Relaxed structures from a DFT study of chd adsorbed on Ru(0001) precovered with 1.3 dmbd per nm²

They can include metastable forms and reference structures, such as a clean host or a free molecule. Learned potentials proposed many of the starting structures, and made any amorphous part.

A slab (C18H28Ru100), relaxed in rev-vdW-DF2 with the first 50 atoms held:
146
Lattice="13.5531 0 0 -6.7765 11.7373 0 0 0 25" pbc="T T F"
Ru 0 1.565 6
Ru 2.711 1.565 6
Ru 5.421 1.565 6
Ru 8.132 1.565 6
Ru 10.842 1.565 6
Ru -1.355 3.912 6
Ru 1.355 3.912 6
Ru 4.066 3.912 6
Ru 6.777 3.912 6
Ru 9.487 3.912 6
Ru -2.711 6.26 6
Ru 0 6.26 6
Ru 2.711 6.26 6
Ru 5.421 6.26 6
Ru 8.132 6.26 6
Ru -4.066 8.607 6
Ru -1.355 8.607 6
Ru 1.355 8.607 6
Ru 4.066 8.607 6
Ru 6.776 8.607 6
Ru -5.421 10.955 6
Ru -2.711 10.955 6
Ru 0 10.955 6
Ru 2.711 10.955 6
Ru 5.421 10.955 6
Ru 1.355 0.782 8.138
Ru 4.066 0.782 8.138
Ru 6.777 0.782 8.138
Ru 9.487 0.782 8.138
Ru 12.198 0.782 8.138
Ru 0 3.13 8.138
Ru 2.711 3.13 8.138
Ru 5.421 3.13 8.138
Ru 8.132 3.13 8.138
Ru 10.843 3.13 8.138
Ru -1.355 5.477 8.138
Ru 1.355 5.477 8.138
Ru 4.066 5.477 8.138
Ru 6.777 5.477 8.138
Ru 9.487 5.477 8.138
Ru -2.711 7.825 8.138
Ru 0 7.825 8.138
Ru 2.711 7.825 8.138
Ru 5.421 7.825 8.138
Ru 8.132 7.825 8.138
Ru -4.066 10.172 8.138
Ru -1.355 10.172 8.138
Ru 1.355 10.172 8.138
Ru 4.066 10.172 8.138
Ru 6.777 10.172 8.138
Ru 10.846 1.565 10.237
Ru 1.363 3.915 10.239
Ru 4.065 3.915 10.244
Ru -1.358 8.616 10.248
Ru -0.003 1.572 10.294
Ru 2.698 1.585 10.276
Ru 5.429 1.56 10.274
Ru 8.132 1.568 10.289
Ru -1.368 3.904 10.279
Ru 6.773 3.934 10.286
Ru 9.491 3.912 10.263
Ru -2.718 6.261 10.283
Ru 0.002 6.263 10.276
Ru 2.72 6.255 10.286
Ru 5.413 6.265 10.263
Ru 8.124 6.256 10.287
Ru -4.058 8.617 10.269
Ru 1.357 8.613 10.273
Ru 4.066 8.608 10.28
Ru 6.782 8.616 10.271
Ru -0.006 10.947 10.275
Ru 5.426 10.947 10.269
Ru -5.418 10.957 10.266
Ru -2.7 10.953 10.274
Ru 2.713 10.963 10.285
Ru 1.354 0.799 12.336
Ru 4.037 0.826 12.329
Ru 6.815 0.788 12.323
Ru 2.706 3.143 12.314
Ru 5.421 3.107 12.324
Ru 8.127 3.13 12.326
Ru -1.347 5.517 12.348
Ru 1.345 5.503 12.325
Ru 9.492 5.497 12.327
Ru -2.711 7.802 12.316
Ru 0.033 7.849 12.313
Ru 2.668 7.845 12.328
Ru 8.177 7.841 12.315
Ru 4.07 10.134 12.334
Ru 1.39 10.179 12.332
Ru 6.754 10.164 12.324
Ru 12.215 0.745 12.351
Ru 9.457 0.789 12.357
Ru 6.812 5.51 12.437
Ru 5.456 7.874 12.356
Ru -4.055 10.2 12.425
Ru 10.816 3.119 12.454
Ru -0.004 3.152 12.451
Ru 4.025 5.464 12.472
Ru -1.322 10.163 12.46
C 11.039 1.648 14.106
C -0.233 4.596 14.147
C -3.874 11.623 14.144
H 11.895 0.873 14.232
H 5.391 2.868 14.237
H 3.767 0.613 14.301
H -1.091 5.359 14.26
C 5.811 6.496 14.342
C 11.435 2.995 14.509
C -0.631 3.241 14.513
C 4.418 6.091 14.513
H 6.033 7.578 14.493
H 1.994 0.346 14.58
H 10.136 1.216 14.588
C 4.089 4.7 14.578
H 0.656 5.022 14.649
C 6.874 5.551 14.61
C -2.227 9.76 14.622
C -3.619 10.245 14.558
C -1.086 10.621 14.598
H -2.672 7.603 14.759
H -1.196 11.691 14.802
H 3.084 4.465 14.943
H 7.835 5.988 14.905
H 3.706 6.848 14.856
C 5.158 3.701 14.987
H -0.155 10.205 14.993
H -0.978 8.056 15.103
C -2.023 8.38 15.214
H -5.654 9.995 15.236
H -4.699 8.503 15.313
H 1.267 2.702 15.417
H 9.54 3.468 15.443
H 7.28 3.57 15.376
C 6.483 4.331 15.418
H 0.03 1.425 15.518
H 10.701 4.812 15.46
C -4.653 9.594 15.454
C 0.191 2.513 15.558
C 10.605 3.718 15.55
H 4.756 3.076 15.807
H -2.268 8.402 16.294
H 6.393 4.64 16.48
H -4.422 9.791 16.519
H -0.089 2.857 16.573
H 10.928 3.433 16.571

A slab (C18H28Ru100), relaxed in rev-vdW-DF2 with the first 50 atoms held:
146
Lattice="13.5531 0 0 -6.7765 11.7373 0 0 0 25" pbc="T T F"
Ru 0 1.565 6
Ru 2.711 1.565 6
Ru 5.421 1.565 6
Ru 8.132 1.565 6
Ru 10.842 1.565 6
Ru -1.355 3.912 6
Ru 1.355 3.912 6
Ru 4.066 3.912 6
Ru 6.777 3.912 6
Ru 9.487 3.912 6
Ru -2.711 6.26 6
Ru 0 6.26 6
Ru 2.711 6.26 6
Ru 5.421 6.26 6
Ru 8.132 6.26 6
Ru -4.066 8.607 6
Ru -1.355 8.607 6
Ru 1.355 8.607 6
Ru 4.066 8.607 6
Ru 6.776 8.607 6
Ru -5.421 10.955 6
Ru -2.711 10.955 6
Ru 0 10.955 6
Ru 2.711 10.955 6
Ru 5.421 10.955 6
Ru 1.355 0.782 8.138
Ru 4.066 0.782 8.138
Ru 6.777 0.782 8.138
Ru 9.487 0.782 8.138
Ru 12.198 0.782 8.138
Ru 0 3.13 8.138
Ru 2.711 3.13 8.138
Ru 5.421 3.13 8.138
Ru 8.132 3.13 8.138
Ru 10.843 3.13 8.138
Ru -1.355 5.477 8.138
Ru 1.355 5.477 8.138
Ru 4.066 5.477 8.138
Ru 6.777 5.477 8.138
Ru 9.487 5.477 8.138
Ru -2.711 7.825 8.138
Ru 0 7.825 8.138
Ru 2.711 7.825 8.138
Ru 5.421 7.825 8.138
Ru 8.132 7.825 8.138
Ru -4.066 10.172 8.138
Ru -1.355 10.172 8.138
Ru 1.355 10.172 8.138
Ru 4.066 10.172 8.138
Ru 6.777 10.172 8.138
Ru -0.004 1.558 10.276
Ru 2.699 1.561 10.274
Ru 5.42 1.56 10.282
Ru 8.13 1.567 10.277
Ru 10.834 1.565 10.276
Ru -1.362 3.905 10.282
Ru 1.359 3.91 10.258
Ru 4.052 3.916 10.267
Ru 6.774 3.913 10.267
Ru 9.479 3.908 10.262
Ru 5.434 6.25 10.293
Ru 8.132 6.242 10.278
Ru -2.713 6.258 10.28
Ru 0.003 6.267 10.272
Ru 2.705 6.258 10.277
Ru -4.062 8.612 10.275
Ru -1.339 8.607 10.274
Ru 1.357 8.602 10.263
Ru 4.072 8.607 10.283
Ru 6.777 8.612 10.268
Ru -2.708 10.947 10.262
Ru -5.42 10.953 10.26
Ru 0.003 10.95 10.275
Ru 2.706 10.95 10.28
Ru 5.415 10.955 10.257
Ru 9.517 0.742 12.334
Ru 4.051 0.765 12.333
Ru 12.154 0.807 12.328
Ru -0.026 3.125 12.334
Ru 2.744 3.139 12.316
Ru 5.371 3.099 12.343
Ru 10.837 3.091 12.328
Ru -1.39 5.43 12.342
Ru 4.056 5.481 12.326
Ru 9.518 5.492 12.327
Ru -2.718 7.828 12.315
Ru 2.75 7.841 12.329
Ru 5.406 7.83 12.328
Ru 8.15 7.796 12.31
Ru -1.347 10.186 12.326
Ru 1.363 10.191 12.328
Ru 4.061 10.174 12.334
Ru 6.77 0.747 12.362
Ru 1.362 0.806 12.393
Ru 8.128 3.116 12.417
Ru 1.347 5.466 12.42
Ru 6.753 5.487 12.436
Ru -4.07 10.114 12.37
Ru 6.796 10.153 12.379
Ru -0.01 7.848 12.459
C 6.762 2.438 14.11
C 0 4.878 14.136
H 5.73 2.865 14.326
H -1.053 5.277 14.312
H 3.776 0.658 14.367
H 6.772 1.394 14.508
C 1.083 5.772 14.548
C -4.675 9.837 14.453
C 7.45 10.274 14.453
C -6.299 11.705 14.489
C 1.578 0.889 14.568
C 7.893 3.256 14.564
H 0.036 3.86 14.577
C 6.468 5.374 14.613
C 0.83 7.224 14.617
C -0.477 7.803 14.611
H 13.023 0.345 14.716
C 7.732 4.704 14.666
H 9.862 5.267 14.744
H 2.934 7.899 14.687
H -4.594 8.764 14.707
H 5.557 4.808 14.832
H -1.356 7.188 14.827
H 1.3 1.9 14.886
H 6.454 6.386 15.029
H -0.553 8.819 15.01
H 6.704 9.667 14.986
C 2.927 0.419 15.086
H 9.029 1.514 15.142
H 1.72 9.143 15.094
H 2.318 4.126 15.207
C 8.894 5.479 15.245
H 8.712 6.56 15.2
C 1.95 8.073 15.178
H 9.947 3.021 15.271
H 3.127 5.698 15.316
C 8.949 2.579 15.41
C 2.16 5.19 15.441
H -2.764 10.302 15.399
C -3.805 10.662 15.405
H 3.207 1.016 15.974
H 2.098 7.829 16.248
H 9.026 5.195 16.306
H -4.194 10.519 16.436
H 8.687 2.648 16.484
H 1.866 5.272 16.506

A slab (C18H28Ru100), relaxed in rev-vdW-DF2 with the first 50 atoms held:
146
Lattice="13.5531 0 0 -6.7765 11.7373 0 0 0 25" pbc="T T F"
Ru 0 1.565 6
Ru 2.711 1.565 6
Ru 5.421 1.565 6
Ru 8.132 1.565 6
Ru 10.842 1.565 6
Ru -1.355 3.912 6
Ru 1.355 3.912 6
Ru 4.066 3.912 6
Ru 6.777 3.912 6
Ru 9.487 3.912 6
Ru -2.711 6.26 6
Ru 0 6.26 6
Ru 2.711 6.26 6
Ru 5.421 6.26 6
Ru 8.132 6.26 6
Ru -4.066 8.607 6
Ru -1.355 8.607 6
Ru 1.355 8.607 6
Ru 4.066 8.607 6
Ru 6.776 8.607 6
Ru -5.421 10.955 6
Ru -2.711 10.955 6
Ru 0 10.955 6
Ru 2.711 10.955 6
Ru 5.421 10.955 6
Ru 1.355 0.782 8.138
Ru 4.066 0.782 8.138
Ru 6.777 0.782 8.138
Ru 9.487 0.782 8.138
Ru 12.198 0.782 8.138
Ru 0 3.13 8.138
Ru 2.711 3.13 8.138
Ru 5.421 3.13 8.138
Ru 8.132 3.13 8.138
Ru 10.843 3.13 8.138
Ru -1.355 5.477 8.138
Ru 1.355 5.477 8.138
Ru 4.066 5.477 8.138
Ru 6.777 5.477 8.138
Ru 9.487 5.477 8.138
Ru -2.711 7.825 8.138
Ru 0 7.825 8.138
Ru 2.711 7.825 8.138
Ru 5.421 7.825 8.138
Ru 8.132 7.825 8.138
Ru -4.066 10.172 8.138
Ru -1.355 10.172 8.138
Ru 1.355 10.172 8.138
Ru 4.066 10.172 8.138
Ru 6.777 10.172 8.138
Ru -0.005 1.556 10.275
Ru 2.711 1.565 10.276
Ru 5.422 1.564 10.269
Ru 8.127 1.569 10.264
Ru 10.848 1.569 10.273
Ru -1.352 3.912 10.271
Ru 1.351 3.918 10.268
Ru 4.057 3.92 10.275
Ru 6.775 3.906 10.272
Ru 9.476 3.902 10.278
Ru 5.422 6.25 10.269
Ru -2.709 6.251 10.277
Ru -0.005 6.255 10.266
Ru 2.706 6.258 10.269
Ru 8.13 6.259 10.267
Ru -4.074 8.606 10.268
Ru -1.365 8.61 10.276
Ru 1.356 8.61 10.283
Ru 4.064 8.604 10.285
Ru 6.788 8.611 10.281
Ru -5.415 10.949 10.256
Ru 2.722 10.947 10.28
Ru 5.432 10.946 10.277
Ru -2.696 10.96 10.269
Ru -0.002 10.958 10.27
Ru 9.538 0.749 12.341
Ru 1.373 0.824 12.317
Ru 4.035 0.784 12.325
Ru 12.18 0.789 12.327
Ru -0.002 3.08 12.334
Ru 2.723 3.107 12.324
Ru 10.85 3.123 12.318
Ru 5.375 3.151 12.33
Ru 4.091 5.453 12.319
Ru 6.773 5.467 12.312
Ru 9.501 5.462 12.316
Ru -2.709 7.836 12.316
Ru 5.393 7.808 12.334
Ru -0.003 7.872 12.342
Ru -1.392 10.147 12.328
Ru 4.07 10.156 12.329
Ru 6.782 0.774 12.408
Ru 8.143 3.147 12.438
Ru -1.386 5.48 12.431
Ru 1.36 5.486 12.412
Ru 2.707 7.853 12.356
Ru -4.038 10.201 12.354
Ru 1.376 10.185 12.353
Ru 6.776 10.203 12.421
Ru 8.102 7.764 12.472
C 8.141 0.132 14.115
C 1.232 6.983 14.12
H 5.183 7.678 14.237
H 9.176 0.554 14.326
H 0.344 7.663 14.326
C -5.335 9.717 14.345
C 7.014 0.968 14.546
C 1.075 5.588 14.548
H 2.133 7.49 14.534
C 8.497 8.304 14.53
H -4.472 10.418 14.47
H 1.347 10.833 14.529
C 7.194 2.42 14.63
C 8.471 3.067 14.609
C -0.27 5.014 14.633
C -1.471 5.791 14.608
C 7.406 7.38 14.584
C 6.894 10.239 14.592
H 0.282 2.873 14.668
H 5.063 3.004 14.688
H 9.372 2.489 14.836
H -1.424 6.861 14.836
H -4.049 8.012 14.848
H 7.653 6.371 14.93
H 6.855 11.296 14.879
H 8.496 4.077 15.032
H -2.358 5.301 15.022
C 6.03 7.875 14.987
H -1.408 3.237 15.128
H 6.221 4.293 15.123
H 3.145 5.447 15.139
C 6.034 3.214 15.189
C -0.377 3.61 15.181
H -0.917 10.986 15.152
H 4.957 0.769 15.255
H 2.279 3.906 15.25
C 5.95 0.317 15.403
C 2.176 4.991 15.399
C 5.979 9.345 15.405
H 4.94 9.713 15.351
H 5.656 7.234 15.809
H -0.058 3.606 16.241
H 5.888 2.948 16.254
H 6.211 0.402 16.477
H 1.98 5.176 16.474
H 6.292 9.414 16.468

A slab (C18H28Ru100), relaxed in rev-vdW-DF2 with the first 50 atoms held:
146
Lattice="13.5531 0 0 -6.7765 11.7373 0 0 0 25" pbc="T T F"
Ru 0 1.565 6
Ru 2.711 1.565 6
Ru 5.421 1.565 6
Ru 8.132 1.565 6
Ru 10.842 1.565 6
Ru -1.355 3.912 6
Ru 1.355 3.912 6
Ru 4.066 3.912 6
Ru 6.777 3.912 6
Ru 9.487 3.912 6
Ru -2.711 6.26 6
Ru 0 6.26 6
Ru 2.711 6.26 6
Ru 5.421 6.26 6
Ru 8.132 6.26 6
Ru -4.066 8.607 6
Ru -1.355 8.607 6
Ru 1.355 8.607 6
Ru 4.066 8.607 6
Ru 6.776 8.607 6
Ru -5.421 10.955 6
Ru -2.711 10.955 6
Ru 0 10.955 6
Ru 2.711 10.955 6
Ru 5.421 10.955 6
Ru 1.355 0.782 8.138
Ru 4.066 0.782 8.138
Ru 6.777 0.782 8.138
Ru 9.487 0.782 8.138
Ru 12.198 0.782 8.138
Ru 0 3.13 8.138
Ru 2.711 3.13 8.138
Ru 5.421 3.13 8.138
Ru 8.132 3.13 8.138
Ru 10.843 3.13 8.138
Ru -1.355 5.477 8.138
Ru 1.355 5.477 8.138
Ru 4.066 5.477 8.138
Ru 6.777 5.477 8.138
Ru 9.487 5.477 8.138
Ru -2.711 7.825 8.138
Ru 0 7.825 8.138
Ru 2.711 7.825 8.138
Ru 5.421 7.825 8.138
Ru 8.132 7.825 8.138
Ru -4.066 10.172 8.138
Ru -1.355 10.172 8.138
Ru 1.355 10.172 8.138
Ru 4.066 10.172 8.138
Ru 6.777 10.172 8.138
Ru -0.004 1.563 10.235
Ru 4.065 3.914 10.25
Ru 9.479 3.914 10.241
Ru -1.348 8.614 10.25
Ru 2.709 1.568 10.29
Ru 5.418 1.561 10.275
Ru 8.143 1.587 10.277
Ru 10.846 1.573 10.295
Ru -1.347 3.904 10.281
Ru 1.352 3.913 10.262
Ru 6.775 3.935 10.279
Ru -2.709 6.265 10.277
Ru 0.01 6.259 10.283
Ru 2.718 6.255 10.283
Ru 5.412 6.264 10.26
Ru 8.123 6.258 10.286
Ru -4.061 8.614 10.266
Ru 1.354 8.617 10.277
Ru 4.063 8.618 10.277
Ru 6.781 8.607 10.277
Ru 5.416 10.948 10.268
Ru -5.418 10.962 10.28
Ru -2.696 10.953 10.276
Ru -0.003 10.95 10.272
Ru 2.713 10.956 10.271
Ru 4.031 0.787 12.321
Ru 6.811 0.829 12.331
Ru 9.488 0.806 12.345
Ru 2.718 3.131 12.32
Ru 5.416 3.11 12.328
Ru 8.146 3.144 12.321
Ru 1.352 5.494 12.324
Ru 9.497 5.501 12.325
Ru -2.734 7.85 12.311
Ru 0.012 7.798 12.322
Ru 2.692 7.825 12.323
Ru 8.198 7.86 12.32
Ru 6.788 10.141 12.326
Ru -4.087 10.184 12.33
Ru 4.104 10.153 12.331
Ru 12.187 0.744 12.352
Ru 1.389 0.78 12.354
Ru 0.031 3.114 12.447
Ru -1.359 5.517 12.35
Ru 6.811 5.513 12.431
Ru 5.439 7.873 12.352
Ru 1.356 10.196 12.419
Ru 10.846 3.157 12.464
Ru 4.017 5.464 12.472
Ru -1.376 10.169 12.454
C -0.191 1.634 14.092
C 1.193 11.637 14.134
H 12.502 0.86 14.224
H 5.452 2.853 14.229
C -2.461 4.589 14.161
H 7.103 0.622 14.304
H -1.603 5.351 14.266
C 5.812 6.496 14.325
C -0.578 2.979 14.509
C 11.491 3.233 14.521
C 4.428 6.066 14.514
H 6.017 7.583 14.473
H 8.877 0.368 14.567
H 0.713 1.196 14.569
C 4.128 4.671 14.579
C 6.894 5.574 14.596
C -0.432 9.758 14.623
C 0.953 10.257 14.555
C -1.582 10.607 14.599
H 10.203 5.01 14.666
H 0.026 7.602 14.736
H -1.481 11.678 14.805
H 3.127 4.416 14.937
H 7.841 6.04 14.895
H 3.707 6.806 14.874
C 5.215 3.69 14.977
H -2.507 10.18 14.995
H -1.666 8.045 15.106
C -0.622 8.373 15.206
H 2.996 10.01 15.213
H 7.348 3.601 15.349
H 2.031 8.526 15.331
H 9.6 2.704 15.442
C 6.532 4.343 15.401
H 0.221 4.779 15.446
C 1.995 9.619 15.45
H 10.826 1.414 15.518
H 1.308 3.371 15.493
C 10.675 2.503 15.569
C 0.256 3.683 15.56
H 4.825 3.058 15.798
H -0.362 8.386 16.282
H 6.444 4.644 16.466
H 1.777 9.838 16.514
H 10.969 2.835 16.584
H -0.111 3.435 16.575
